1. model SiOCH: methylated a-SiO$_{2}$, 2.8 Si-CH$_{3}$ nm⁻², 1.4 OH nm⁻², reaction C2H3O2* + N2H4 → AcOH + NHNH2* at a full inhibitor layer of acetic acid (bound by AcOH + OH* → C2H3O2* + H2O; 0.7 per nm²), 1.45 nm² supercell: ωB97M-V//r2SCAN+rVV10 (remark: r2SCAN+rVV10 missed its lab check on layers' densities and losses; one patch of a glass that a learned potential made; the slab may have a lower form) final-state energy with products adsorbed, relative to reactants at infinite separation -0.04 eV, ΔE, separated reactants → separated products 0.44 eV, desorption energy of the gaseous by-product 0.48 eV
2. clean W(110), reaction Hf(OtBu)4 → C16H35HfO4* + H* (by C-H scission; Hf(OtBu)4 = tetrakis(tert-butoxo)hafnium) at a full inhibitor layer of butanethiol (bound by BuSH → C4H9S* + ½ H2; 6.1 per nm²), less one molecule per cell,, surface cell area 1.48 nm², p = 10 Pa: transition-state theory on optB88-vdW//r2SCAN+rVV10 (remark: not checked against measurements; assumes that the H is carried off; the reference layer relaxed to a lower form; with estimated vibrations) lg(r$_{net}$ / s⁻¹) per site, competing pathways excluded, T = 150 °C -25.5, lg(r$_{net}$ / s⁻¹) per site, competing pathways excluded, T = 250 °C -22.1, lg(r$_{net}$ / s⁻¹) per site, competing pathways excluded, T = 350 °C -19.7
3. distorted cubic TaN(100), bare, reaction Hf(NMe2)4 → C8H23HfN4* + H* (by C-H scission, on the surface's metal atoms; Hf(NMe2)4 = tetrakis(dimethylamido)hafnium) at a full inhibitor layer of bis(dimethylamino)dimethylsilane (bound by SiMe2(NMe2)2 → SiC4H12N* + C2H6N*; 1.3 per nm²), 1.54 nm² supercell: r2SCAN+rVV10 (remark: its electronic state is in doubt; the ideal slab's distortion is peculiar to this cell) reacting C-H distance at the transition state 1.96 Å, reacting H-Ta distance at the transition state 1.89 Å, reacting C-Ta distance at the transition state 3.85 Å
4. Si(110) surface with each topmost Si atom capped by one hydrogen atom, reaction Si-H* + MoOCl4 → Si-Cl* + MoHOCl3, surface cell area 1.25 nm², p = 10 Pa: transition-state theory on r2SCAN+rVV10 (remark: this method missed its lab check on sticking probabilities; an electron probably moves on adsorption; the path was followed in a higher electronic state; with estimated vibrations) lg(r$_{net}$ / s⁻¹) per site, competing pathways excluded, T = 150 °C -10.4, lg(r$_{net}$ / s⁻¹) per site, competing pathways excluded, T = 250 °C -8.5, lg(r$_{net}$ / s⁻¹) per site, competing pathways excluded, T = 350 °C -7.2, lg(r$_{net}$ / s⁻¹) per site, competing pathways excluded, T = 450 °C -6.2
5. clean Cu(111), reaction AlEt3 → C6H14Al* + H* (by C-H scission; AlEt3 = triethylaluminium) at a full inhibitor layer of aniline (bound by aniline → C6H6N* + ½ H2; 5.4 per nm²), 1.48 nm² supercell: r2SCAN+rVV10 (remark: not checked against measurements; from a constrained structure, not a true saddle) ΔE‡ relative to the separated reactants 3.65 eV, activation energy E$_{a}$ referenced to the adsorbed state 4.19 eV, inhibitor-induced shift in transition-state energy (inhibited minus uninhibited surface, each at its best site) 4.12 eV
6. amorphous HfO$_{2}$ surface with an OH density of 6.7 nm⁻², reaction O-H* + HfCp(OMe)3 → O-Hf(C5H5)(OMe)2* + MeOH (HfCp(OMe)3 = (cyclopentadienyl)trimethoxohafnium) at a full inhibitor layer of (dimethylamino)trimethylsilane (bound by SiMe3(NMe2) + H* → SiC3H9* + C2H7N; 2.5 per nm²), 1.19 nm² supercell: r2SCAN+rVV10 (remark: one patch of a glass that a learned potential made) Bader charge of the reacting H atom at the transition state 0.64 e, Bader charge of the reacting Hf atom at the transition state 2.53 e
7. amorphous WO3 with 4.1 OH per nm² (a model of tungsten's native oxide), reaction C2H5O* + H2 → EtOH + H* at a full inhibitor layer of ethanol (bound by EtOH + OH* → C2H5O* + H2O; 3.4 per nm²), 1.46 nm² cell, gas at 10 Pa: transition-state theory on optB88-vdW//r2SCAN+rVV10 (remark: r2SCAN+rVV10 missed its lab check on layers' densities and losses; one patch of a glass that a learned potential made) E$_{a}$(from adsorbed state, 250 °C) in the Arrhenius rate law 2.06 eV, log10 of the first-order rate constant for reaction of the adsorbed species, in s⁻¹, at 250 °C -9.6, log10 of the backward rate constant (s⁻¹) at 250 °C 6.1, log10 of the reactive sticking probability at 250 °C -21.8
8. bare TiN(100), tricarbonyl(trimethylenemethane)ruthenium adsorbed on a full inhibitor layer of dichlorodimethylsilane (bound by SiMe2Cl2 → SiC2H6Cl* + Cl*; 1.7 per nm²), 1.78 nm² cell: transition-state theory on optB88-vdW//r2SCAN+rVV10 (remark: not checked against measurements; its electronic state is in doubt; with estimated vibrations) molecular desorption activation energy from the local Arrhenius slope at 250 °C 1.14 eV, base-10 logarithm of the rate constant for desorption of the intact molecule in s⁻¹ at 150 °C 3.9, base-10 logarithm of the rate constant for desorption of the intact molecule in s⁻¹ at 250 °C 6.5, base-10 logarithm of the rate constant for desorption of the intact molecule in s⁻¹ at 350 °C 8.2
9. clean Ru(0001), reaction C4H11O3Si* + H2O → Si(nBu)(OH)3 + OH* at a full inhibitor layer of butyltrihydroxysilane (bound by Si(nBu)(OH)3 → SiC4H11O3* + ½ H2; 5.1 per nm²), 1.57 nm² supercell: r2SCAN+rVV10 TS imaginary frequency (lower bound) 748 1/cm, zero-point energy correction to the transition-state energy relative to the separated reactants -0.03 eV
10. bare Pt(111), reaction Ru(acac)2(CO)2 → Ru(acac)2(CO)* + CO* (Ru(acac)2(CO)2 = bis(acetylacetonato)dicarbonylruthenium), 1.67 nm² cell, gas at 10 Pa: transition-state theory on optB88-vdW//r2SCAN+rVV10 (remark: r2SCAN+rVV10 missed its lab check on sticking probabilities; its electronic state is in doubt; the adsorbed molecule has a nearly broken bond; the product can fall back, so it assumes a further step that takes 1 s; with estimated vibrations) lg(r$_{net}$ / s⁻¹) per site, competing pathways excluded, T = 150 °C 2.1, lg(r$_{net}$ / s⁻¹) per site, competing pathways excluded, T = 250 °C 3.4, lg(r$_{net}$ / s⁻¹) per site, competing pathways excluded, T = 350 °C 2.8, lg(r$_{net}$ / s⁻¹) per site, competing pathways excluded, T = 450 °C 1.4
11. amorphous Al$_{2}$O$_{3}$ surface with an OH density of 7.2 nm⁻², GaCl3 adsorbed on a full inhibitor layer of aniline (bound by aniline + OH* → C6H6N* + H2O; 4.5 per nm²), less one molecule per cell,, 1.11 nm² supercell: ωB97M-V//r2SCAN+rVV10 (remark: not checked against measurements; it binds more strongly between the inhibitors; one patch of a glass that a learned potential made; the slab has a lower form) E$_{ads}$ of the molecule (negative = bound) -1.28 eV
12. H-capped germanium (100)-(2×1) surface, one H on each atom of the dimers, reaction Ge-H* + Si2H6 → Ge-SiH2(SiH3)* + H2, 1.28 nm² supercell: HSE06-D3(BJ)//r2SCAN+rVV10 (remark: r2SCAN+rVV10 missed its lab check on barriers; other bonds change too) activation energy E$_{a}$ referenced to the adsorbed state 1.88 eV, ΔE‡ relative to the separated reactants 1.32 eV
13. disordered RuO2 layer on Ru(0001), with 3.8 OH per nm² (a model of ruthenium's native oxide), inhibitor layer of pyridine (bound by pyridine → pyridine*), 1.57 nm² cell, 0.6 molecules per nm²: transition-state theory on rev-vdW-DF2//r2SCAN+rVV10 (remark: r2SCAN+rVV10 missed its lab check on layers' densities and losses; its electronic state is in doubt; one patch of a glass that a learned potential made) base-10 logarithm of the rate constant for desorption of the intact molecule in s⁻¹ at 150 °C 1.2, base-10 logarithm of the rate constant for desorption of the intact molecule in s⁻¹ at 250 °C 4.3, base-10 logarithm of the rate constant for desorption of the intact molecule in s⁻¹ at 350 °C 6.4, base-10 logarithm of the rate constant for desorption of the intact molecule in s⁻¹ at 450 °C 7.9
14. Mo(110) surface covered by half a monolayer of oxygen on triply coordinated sites in a (2×1) pattern, reaction [C4H9S]* + MoCl5 → Cl* + [C4H9S]MoCl4 at a full inhibitor layer of butanethiol (bound by BuSH → C4H9S* + ½ H2; 5.0 per nm²), surface cell area 1.82 nm², p = 10 Pa: transition-state theory on r2SCAN+rVV10 (remark: not checked against measurements; an unconfirmed saddle; each molecule is taken to wait as the bound ion; the adsorbed precursor is ionized, so this holds only at about one per cell; the separated products may be too high; with estimated vibrations) lg(r$_{net}$ / s⁻¹) per site, competing pathways excluded, T = 250 °C -0.5, lg(r$_{net}$ / s⁻¹) per site, competing pathways excluded, T = 400 °C 0.7, lg(r$_{net}$ / s⁻¹) per site, competing pathways excluded, T = 550 °C 0.5
15. hydroxylated (0001) surface of wurtzite ZnO with 5.6 bridging OH groups per nm², bis(ethylcyclopentadienyl)ruthenium adsorbed on a full inhibitor layer of aniline (bound by aniline + OH* → C6H6N* + H2O; 4.9 per nm²), 1.44 nm² supercell: optB88-vdW//r2SCAN+rVV10 (remark: not checked against measurements; the polar slab has an unscreened field) E$_{ads}$ of the molecule (negative = bound) -0.98 eV
16. hydroxylated monoclinic ZrO2(-111), with 4.5 bridging OH per nm², carrying the product of O-H* + Mo(NtBu)2(NMe2)2 → O-Mo(NtBu)2(NMe2)* + HNMe2, reaction Mo(NtBu)2(NMe2)* + H2 → MoH(NtBu)2* + HNMe2, 1.33 nm² supercell: r2SCAN+rVV10 zero-point energy correction to the transition-state energy relative to the separated reactants 0.14 eV
17. amorphous MoO$_{3}$ surface bearing 4.1 OH groups per square nanometer, a model of the native oxide on Mo metal, H2 adsorbed on a full inhibitor layer of butylphosphonic acid (bound by BuPO3H2 + OH* → PC4H10O3* + H2O; 3.4 per nm²), 1.46 nm² supercell: r2SCAN+rVV10 (remark: one patch of a glass that a learned potential made; the reference surface relaxed to a lower form) minimum H(molecule)–O(surface) distance 2.61 Å, Bader net charge of the adsorbate 0.00 e
18. bare CoSi$_{2}$(111) with the surface stacking sequence Si/Co/Si, reaction HfCl4 → HfCl3* + Cl* at a full inhibitor layer of (dimethylamino)trimethylsilane (bound by SiMe3(NMe2) → SiC5H14N* + H*; 2.7 per nm²), 1.10 nm² supercell: r2SCAN+rVV10 (remark: a surface atom is drawn up, over an unknown barrier) reacting Hf-Cl distance at the transition state 4.09 Å, reacting Cl-Si distance at the transition state 2.75 Å
19. Cl/NH-terminated β-Si$_{3}$N$_{4}$(0001) (6.0 Cl nm⁻², 6.0 NH nm⁻²), reaction Cl* + Hf(NEtMe)4 → NEtMe* + HfCl(NEtMe)3 (Hf(NEtMe)4 = tetrakis(ethylmethylamido)hafnium), surface cell area 1.50 nm², p = 10 Pa: transition-state theory on HSE06-D3(BJ)//r2SCAN+rVV10 (remark: r2SCAN+rVV10 missed its lab check on sticking probabilities) lg(r$_{net}$ / s⁻¹) per site, competing pathways excluded, T = 150 °C -28.6, lg(r$_{net}$ / s⁻¹) per site, competing pathways excluded, T = 250 °C -24.4, lg(r$_{net}$ / s⁻¹) per site, competing pathways excluded, T = 350 °C -21.5, lg(r$_{net}$ / s⁻¹) per site, competing pathways excluded, T = 450 °C -19.4
20. hexagonal-phase La$_{2}$O$_{3}$(0001) hydroxylated to 10.0 OH groups/nm², reaction Ru(tmm)(CO)3 → RuC7H6O3* (in which the surface's O-H bond parts; Ru(tmm)(CO)3 = tricarbonyl(trimethylenemethane)ruthenium), surface cell area 1.20 nm², p = 10 Pa: transition-state theory on ωB97M-V//r2SCAN+rVV10 (remark: r2SCAN+rVV10 missed its lab check on sticking probabilities; the slab has a lower form; the surface has many forms, and lower ones may exist) log10 of the backward rate constant (s⁻¹) at 250 °C 4.2
21. Mo(PhEt)2-exposed amorphous TiO$_{2}$ (4.1 OH·nm⁻²) carrying O-Mo(PhEt)(PhEt·H)* from reaction with O-H*, H2 adsorbed, 1.46 nm² supercell: transition-state theory on HSE06-D3(BJ)//r2SCAN+rVV10 (remark: not checked against measurements; one patch of a glass that a learned potential made; the precursor's own reaction is doubtful) molecular desorption activation energy from the local Arrhenius slope at 250 °C 0.03 eV, base-10 logarithm of the rate constant for desorption of the intact molecule in s⁻¹ at 150 °C 11.9, base-10 logarithm of the rate constant for desorption of the intact molecule in s⁻¹ at 250 °C 12.0, base-10 logarithm of the rate constant for desorption of the intact molecule in s⁻¹ at 350 °C 12.0, base-10 logarithm of the rate constant for desorption of the intact molecule in s⁻¹ at 450 °C 12.0